Computed values

Y2CuAl in Fm-3m | HISS | density of states within about 0.2 eV of the Fermi energy 0.466 states/eV per atom | Fermi velocity averaged over the Fermi surface 4.142 10⁵ m/s | arithmetic mean of the Voigt and Reuss shear moduli 42.61 GPa | Young's modulus (Voigt–Reuss–Hill average) 105.8 GPa | elastic modulus C11 110.2 GPa | elastic modulus C12 47.12 GPa
FeCu2Ga4 in I4/mmm, no. 139 | DFT-r2SCAN (remark: doubtful: a missing or small moment may come from starting with too little spin, or none) | density of states within about 0.2 eV of the Fermi energy 0.436 states/eV per atom
In2Ga3As3Bi2 in R3m, no. 160, on the lattice of In2Ga3As3Sb2 | N12 | density of states within about 0.2 eV of the Fermi energy 0.109 states/eV per atom
Ca2PtGaO6 in R-3 | DFT-HSE06 | density of states within about 0.2 eV of the Fermi energy 0.277 states/eV per atom
Ni2CuIn in P4/mmm, no. 123 | HSEsol | density of states within about 0.2 eV of the Fermi energy 0.238 states/eV per atom | Fermi velocity averaged over the Fermi surface 6.631 10⁵ m/s
Y3Au2In in P4/mmm, no. 123, +2% biaxial strain in the (100) plane, other dimensions held | r²SCAN+SOC | density of states within about 0.2 eV of the Fermi energy 0.569 states/eV per atom | E(ε) − E(0) 10.36 meV/atom | half-trace of the in-plane stress tensor (compression negative) 3.277 GPa
Zr2CO in Pmma, no. 51 | DFT (LDA) | density of states within about 0.2 eV of the Fermi energy 0.254 states/eV per atom
Ag3InCu2Sn2 in Amm2, no. 38, on the lattice of Ag3AuCu2Sn2 | DFT-PBEsol | density of states within about 0.2 eV of the Fermi energy 0.263 states/eV per atom
YNi2GeAs in I4mm, no. 107 | WC | density of states within about 0.2 eV of the Fermi energy 0.460 states/eV per atom
LuIr in P63/mmc, no. 194, -1.2% uniaxial strain along [0001] | r²SCAN+D3(BJ)+SOC | density of states within about 0.2 eV of the Fermi energy 0.733 states/eV per atom | Fermi velocity averaged over the Fermi surface 4.262 10⁵ m/s | E(ε) − E(0) 1.429 meV/atom | longitudinal stress in uniaxial tension (+) or compression (−) -1.630 GPa
ThCr2Si2-type LaNi2As2, +1.5% biaxial strain in the (001) plane | DFT-r2SCAN | density of states within about 0.2 eV of the Fermi energy 0.431 states/eV per atom | E(ε) − E(0) 2.032 meV/atom | half-trace of the in-plane stress tensor (compression negative) 1.596 GPa
Zr3SSe3Te2 in P3m1, no. 156 | rVV10 | density of states within about 0.2 eV of the Fermi energy 0.256 states/eV per atom
NbNi in P4/nmm, no. 129 | MS-B86bl | density of states within about 0.2 eV of the Fermi energy 0.717 states/eV per atom | Fermi velocity averaged over the Fermi surface 3.529 10⁵ m/s
SrAgZnGa2 in I-4m2, no. 119 | DFT-PBEsol | density of states within about 0.2 eV of the Fermi energy 0.447 states/eV per atom | arithmetic mean of the Voigt and Reuss shear moduli 26.70 GPa | Young's modulus (Voigt–Reuss–Hill average) 70.07 GPa | elastic modulus C11 103.3 GPa | elastic modulus C12 26.38 GPa | elastic modulus C13 52.75 GPa
CoPdSi in F-43m, no. 216 | SCAN | density of states within about 0.2 eV of the Fermi energy 0.504 states/eV per atom | Fermi velocity averaged over the Fermi surface 5.577 10⁵ m/s
RuB in P-6m2, no. 187 | SCAN | density of states within about 0.2 eV of the Fermi energy 0.243 states/eV per atom | Fermi velocity averaged over the Fermi surface 7.320 10⁵ m/s
BaCdCuAs2 in I-4m2, no. 119 | DFT-r2SCAN | density of states within about 0.2 eV of the Fermi energy 0.436 states/eV per atom | ħω_p (directional average) 3.466 eV | ab-plane unscreened plasma frequency 3.387 eV | free-carrier plasma energy in the c direction 3.617 eV | product of resistivity and electron mean free path, averaged over directions 21.46 10⁻¹⁶ Ω m² | ab-plane ρ × λ 21.48 10⁻¹⁶ Ω m²
TiSe in P63/mmc, no. 194, -1% uniaxial strain along [0001] | PBEsol+D3(BJ) | density of states within about 0.2 eV of the Fermi energy 0.525 states/eV per atom | Fermi velocity averaged over the Fermi surface 2.547 10⁵ m/s | E(ε) − E(0) 1.102 meV/atom | longitudinal stress in uniaxial tension (+) or compression (−) -2.245 GPa
Cu2InSnSb2 in R3m, no. 160, on the lattice of Au2InSnSb2 | DFT-HSE06 | density of states within about 0.2 eV of the Fermi energy 0.471 states/eV per atom
Au2AgZn in Fm-3m, no. 225, at 16 GPa | DFT-PBEsol | density of states within about 0.2 eV of the Fermi energy 0.253 states/eV per atom | Fermi velocity averaged over the Fermi surface 14.21 10⁵ m/s
PtPd5 in Cmmm, no. 65 | DFT-r2SCAN | density of states within about 0.2 eV of the Fermi energy 1.933 states/eV per atom | arithmetic mean of the Voigt and Reuss shear moduli 45.28 GPa | Young's modulus (Voigt–Reuss–Hill average) 126.3 GPa | polycrystalline Poisson's ratio ν (Hill average) 0.394 | vL (polycrystal) 4.391 km s⁻¹ | transverse elastic wave velocity in the polycrystal 1.835 km s⁻¹
Ti3Au in P4/mmm, no. 123, +2% biaxial strain in the (001) plane | HSE12s | density of states within about 0.2 eV of the Fermi energy 0.649 states/eV per atom | Fermi velocity averaged over the Fermi surface 2.608 10⁵ m/s | E(ε) − E(0) 8.744 meV/atom | half-trace of the in-plane stress tensor (compression negative) 3.600 GPa
Y2Pt3Si in R-3m, no. 166 | DFT-HSE06 | density of states within about 0.2 eV of the Fermi energy 0.306 states/eV per atom
ZrAgAl in P-6m2, no. 187, +1.5% uniaxial strain along [0001], other dimensions held | BLYP | density of states within about 0.2 eV of the Fermi energy 0.733 states/eV per atom | Fermi velocity averaged over the Fermi surface 3.337 10⁵ m/s | E(ε) − E(0) 1.626 meV/atom | longitudinal stress in uniaxial tension (+) or compression (−) 1.708 GPa
rock-salt TaC in Fm-3m, -1.5% biaxial strain in the (110) plane, other dimensions held | DFT-r2SCAN | density of states within about 0.2 eV of the Fermi energy 0.290 states/eV per atom | Fermi velocity averaged over the Fermi surface 10.16 10⁵ m/s | E(ε) − E(0) 13.01 meV/atom | half-trace of the in-plane stress tensor (compression negative) -13.07 GPa
Co2N in Pnnm, +2.4% biaxial strain in the (001) plane, other dimensions held | DFT-r2SCAN | density of states within about 0.2 eV of the Fermi energy 0.839 states/eV per atom | E(ε) − E(0) 18.48 meV/atom | half-trace of the in-plane stress tensor (compression negative) 12.92 GPa
Sr2MnO2Cl2 in I4/mmm, +0.8% uniaxial strain along [001] | DFT (LDA) | density of states within about 0.2 eV of the Fermi energy 0.339 states/eV per atom | degree of spin polarisation around EF -73.47 % | highest spin moment of any atom 3.814 μB
Sn3PbSi in R3m, no. 160 | SCAN+rVV10 | density of states within about 0.2 eV of the Fermi energy 0.130 states/eV per atom
BaLaAuO4 in I4mm, no. 107 | DFT-PBEsol | density of states within about 0.2 eV of the Fermi energy 0.381 states/eV per atom
Zr3NiPdCuAl3 in P-6 | DFT-r2SCAN | density of states within about 0.2 eV of the Fermi energy 0.547 states/eV per atom
CaSn2 in Cmcm, no. 63 | DFT (LDA) (remark: doubtful) | density of states within about 0.2 eV of the Fermi energy 0.581 states/eV per atom
Cr7Ge in Pm-3 | optB86b-vdW | density of states within about 0.2 eV of the Fermi energy 0.936 states/eV per atom